| Formula | Symmetry | Method | Optical reflectivity R at 450 nm [%] | Optical reflectivity R at 550 nm [%] | Optical reflectivity R at 633 nm [%] | Optical reflectivity R at 650 nm [%] |
|---|---|---|---|---|---|---|
| NbRhGe | Pnma | r2SCAN | 52 | 55 | 58 | 58 |
| ScGa₄ | Imma | r2SCAN | 70 | 71 | 73 | 73 |
| parkerite-type Ni₃Bi₂Se₂ | - | r2SCAN | 50 | 51 | 52 | 53 |
| Ba₂CuAg₃Sb₄ | P4̄m2 | r2SCAN+rVV10 | 48 | 41 | 37 | 35 |
| RhPt | R3̄m | r2SCAN | 76 | 81 | 83 | 83 |
| TbCoSi | P4/nmm | r2SCAN | 39 | 48 | 46 | 46 |
| Ag₆Ga₅ | C2/m | r2SCAN | 79 | 81 | 81 | 81 |
| Ca2Cu3As4 | Ibam | r2SCAN | 40 | 42 | 41 | 41 |
| K₅Pb₂S₅ | C2/m | r2SCAN+rVV10 | 17 | 21 | 19 | 18 |
| Y₄SnSb₃ | Pm3̄m | r2SCAN+rVV10 | 36 | 33 | 34 | 34 |
| HfPdIn | P6̄2m | r2SCAN | 50 | 57 | 53 | 54 |
| V₂Mo | Fmmm | r2SCAN | 55 | 58 | 60 | 60 |